First-principles data

* tetragonal Ta (space group P42/mnm, No. 136), neutral vacancy (V(Ta)), site 8i at 0.07 0.74 0, Ta-rich: DFT-r2SCAN formation energy E_f 3.28 eV; vs measured: Ta (Im-3m): vacancy formation energy 2.8 eV (monovacancy formation enthalpy, positron annihilation)
* TaPd (space group P4/nmm), neutral Pd vacancy, Pd-rich: DFT-r2SCAN formation energy E_f 2.40 eV
* K4NdDy3Te8 (space group R-3m, No. 166), neutral missing Nd atom (V(Nd)), Nd-rich: r²SCAN+rVV10 formation energy E_f 7.47 eV
* Cu2SO4 (space group Fddd), neutral Cu vacancy, Cu-rich: r²SCAN+rVV10 formation energy E_f -0.23 eV